First-principles data

When SrCaCu(PO4)2(01-1) surface (space group P-1) is calculated with r2SCAN+U, the ionisation energy is 6.22 eV.
We ran DFT (r2SCAN) on the (010) surface of Bi2Ga4O9 (space group P21212) and found that its ionisation energy is 5.95 eV.
We ran DFT (r2SCAN) on a (110)-oriented surface of Na3LiWO5 (sodium lithium tungsten oxide) (space group P-1) and found that its ionisation energy is 5.20 eV.
When PdS2Cl6(001) surface (space group P-1) is calculated with r2SCAN+rVV10, the ionisation energy is 6.04 eV.
When pseudobrookite-type Ga2TiO5(011) surface is calculated with DFT (r2SCAN), the ionisation energy is 7.09 eV.
When ZnAlAsSe(010) surface (space group Pmn2_1) is calculated with DFT (r2SCAN), the ionisation energy is 5.45 eV.
We ran DFT (r2SCAN) on a (121)-oriented surface of SrCeO3 (strontium cerium oxide) (space group Pnma) and found that its ionisation energy is 5.51 eV.
We ran DFT (r2SCAN) on the (111) surface of Cs2GeF6 (space group Fm-3m) and found that its ionisation energy is 8.18 eV.